With r2SCAN+rVV10, we obtain for antimony atom replacing molybdenum in a free-standing 2H-MoTe2 monolayer (remark: not checked against measurements) a formation energy when neutral (from solid Sb and bcc Mo) of 3.45 eV. With HSE06 on r2SCAN geometries, we obtain for a Zn atom (bonded to 4 O; 3.81 Å from the defect) at an O vacancy holding one H (charge +1; as H on metal; the missing O was bonded to 4 Zn; nearest metals Zn at 1.8 Å, Zn at 1.9 Å, Zn at 1.9 Å, Zn at 2.7 Å and Ga at 3.8 Å) in amorphous Ga-Zn-O with Ga:Zn = 1:5 (remark: such values missed their lab check; a learned potential made the glass) a nuclear quadrupole coupling constant C_Q of ⁶⁷Zn of -34.9 MHz. With HSE06 on r2SCAN geometries, we obtain for an O atom (bonded to 1 In, 2 Ga and 1 Zn; to 1 In and 2 Ga without the defect; 3.50 Å from the defect) at interstitial H (charge +1; as a hydroxyl; nearest metals Zn at 2.5 Å, Zn at 2.5 Å, In at 2.5 Å, Ga at 2.8 Å and Ga at 2.8 Å) in amorphous 4:2:3 indium-gallium-zinc oxide (remark: such values missed their lab check; a learned potential made the glass) a ¹⁷O C_Q of 3.45 MHz. Calculations on an H atom (neighbours Ga at 1.81 Å (which has 4 O), In at 1.95 Å (5 O); nearest O at 2.40 and 2.47 Å) at interstitial H (charge -1; as H on metal; nearest metals Ga at 1.8 Å, In at 2.0 Å, Zn at 2.4 Å, In at 2.5 Å and Ga at 2.8 Å) in amorphous 3:2:1 indium-gallium-zinc oxide with HSE06 on r2SCAN geometries (remark: such values missed their lab check, which had only other elements; a learned potential made the glass; usually not the lowest form at this charge; includes a lasting rearrangement of the glass) yield a ²H quadrupole coupling C_Q (eQV_zz/h) of 0.061 MHz and a quadrupole asymmetry parameter η of 0.12. With ωB97M-V//ωB97X-D3(BJ), we obtain for gaseous Hf(O)H2 (name: dihydridooxohafnium) a H 1s character of the vertically ionized orbital of 67 %, a Hf 5d character of the vertically ionized orbital of 15 %, an O 2p character of the vertically ionized orbital of 13 %, a proportion of the orbital losing an electron on vertical ionization that is not described by the free atoms' occupied shells of 4 % and an rms radius of the hole orbital for vertical ionization of 1.8 Å. With LDA, we obtain for Ge-doped polar orthorhombic Hf0.5Zr0.5O2 (Pca2₁) with Ge on 6.25% of cation sites ((001) epitaxial film, -2% biaxial strain, alloy modeled by one Hf15Zr15Ge2O64 SQS) (remark: not checked against measurements) a unit-cell dimension a of 5.110 Å, a lattice parameter b of 4.877 Å and a lattice constant c of 5.072 Å. Calculations on an O3≡Si• dangling bond near the SiO2/Si(111) interface (4.8 Å into the a-SiO2 from interface 2) with HSE06 (remark: one site in one model; this method missed its lab check) yield an ε(+1/0) − E_VBM, Si of 0.01 eV. Calculations on an O atom (of a hydroxyl; neighbours Ga at 2.00 Å (which has 5 O), Zn at 2.04 Å (5 O), In at 2.31 Å (5 O); H at 0.972 Å; 0.97 Å from the defect) at interstitial H (charge -1; as a hydroxyl; nearest metals Ga at 2.3 Å, Ga at 2.4 Å, Zn at 2.4 Å, In at 2.6 Å and Zn at 2.7 Å) in InGaZnO4 in the amorphous phase with LAK on r2SCAN geometries (remark: such values missed their lab check; a learned potential made the glass; it may ionize in a larger cell; metals trap two of the electrons, and in HSE06 such forms are almost never as stable as charge +1; includes a lasting rearrangement of the glass) yield a ¹⁷O C_Q of -6.97 MHz and a quadrupole asymmetry parameter η of 0.28.